DFT results

4H polytype of SiC containing 10^18.8 Al dopant atoms/cm³ after growth at 1950 °C in a 10^−1 bar hydrogen ambient with anion share 0.9 | VASP (PBEsol) (remark: hydrogen from H2 or its compound with the anion, whichever gives it the lower chemical potential) | log10 of the hole concentration in cm⁻³: 18.08 | log10 of the compensating charge density in e/cm³: 14.31 | dopant chemical potential relative to saturation: -1.19 eV